Simulation summary

HSE06 hybrid DFT gives a lithium-on-gold substitution in intermetallic Sc$_4$AuGa$_3$ in P4/mmm, No. 123 (1 in 4) an average DOS within approximately ±0.4 eV of the Fermi level of 0.410 states/eV per atom.